First-principles data

VP2O7 (space group P-1, No. 2)
functional: r2SCAN+U
avg. Bader charge (V): 2.37 e
avg. Bader charge (P): 3.91 e
avg. Bader charge (O): -1.45 e

Ag2Ni2O5 (space group Fmmm, No. 69)
functional: r2SCAN+U
nearest-neighbour bond length d(Ni–O): 1.90 Å
nearest-neighbour bond length d(Ag–O): 2.13 Å

Rb2PbHg2Se4 (space group C2/m, No. 12)
functional: r2SCAN+rVV10
energy above the hull (EAH): 16 meV per atom
cohesive energy of the solid: 2.66 eV/atom
density: 6.59 g cm⁻³
ΔHf (incl. SOC): -0.749 eV/atom

Sr3Au2Sn (space group P4/mmm)
functional: DFT-r2SCAN
interband part of Im ε(ω) at a photon energy of 0.5 eV: 47
interband part of Im ε(ω) at a photon energy of 0.75 eV: 20
interband part of Im ε(ω) at a photon energy of 1 eV: 12
interband part of Im ε(ω) at a photon energy of 1.25 eV: 14
interband part of Im ε(ω) at a photon energy of 1.5 eV: 14
interband part of Im ε(ω) at a photon energy of 2 eV: 8.4

K2PbSc2O6 (space group C2/m, No. 12)
functional: DFT-r2SCAN
ΔE(VB1–VB2): 0.00 eV

FeTeCl7 (space group P1, No. 1)
functional: r2SCAN+U+rVV10
hydrostatic pressure coefficient of the energy gap: -148 meV/GPa
calculated band-gap deformation potential dE_g/d ln V: 1.73 eV
calculated direct-gap volume deformation potential aV: 1.44 eV
logarithmic volume derivative of the magnetic moment: 0.03
bulk modulus B: 11.7 GPa

C14H26MgO20S2 (space group P-1, No. 2)
functional: r2SCAN+rVV10
electron effective mass along the b axis: 8.9 m0
electron effective mass m* along a direction tilted 10° from the reciprocal axis a*: 45 m0

Ag2Au7Al2 (space group Imm2, No. 44)
functional: DFT-r2SCAN
plasma energy: 6.20 eV
vF,rms: 9.61 ×10⁵ m/s
ρ0 × λ: 12.9 ×10⁻¹⁶ Ω m²
minimum plasma energy ħω_p: 5.62 eV
largest principal value of ωp: 6.60 eV
resistivity–mean free path product along the best axis: 11.8 ×10⁻¹⁶ Ω m²

GdMnGe2O7 (space group Cmme, No. 67)
functional: r2SCAN+U
4s-projected electron count per Ge site in the occupied bands: 0.6
barycentre of the filled part of the Ge 4s band referenced to the valence band edge Ev: -7.53 eV
4p-projected electron count per Ge site in the occupied bands: 0.9
barycentre of the filled part of the Ge 4p band referenced to the valence band edge Ev: -4.57 eV
2p-projected electron count per O site in the occupied bands: 5.0
barycentre of the filled part of the O 2p band referenced to the valence band edge Ev: -2.80 eV

RbNaHfBr6 (space group P-31c, No. 163)
functional: r2SCAN+rVV10
electron density-of-states effective mass: 6.6 m0
electron effective density of states (Nc) at 300 K: 4.2e+20 per cm³
gap to the next-higher conduction band: 0.00 eV
effective hole mass: 15 m0
effective hole mass for density of states calculations: 22 m0
hole effective density of states (Nv) at 300 K: 2.6e+21 per cm³

LaMg2PtSi (space group I4mm, No. 107)
functional: DFT-r2SCAN
reflectivity (450 nm): 53 %
reflectivity (550 nm): 59 %
reflectivity (633 nm): 62 %
reflectivity (650 nm): 62 %

Sr2RhF8 (space group C2/m, No. 12)
functional: DFT-HSE06
magnitude of the largest Rh magnetic moment within atomic spheres: 0.60 μB